Simulation summary

gallium phosphide, freestanding sheet | DFT (PBE) | electron affinity χ: 4.12 eV